When a (111) slab of HfTaRu2 (Fm-3m) is calculated with r2SCAN, the surface energy is 2.52 J/m2.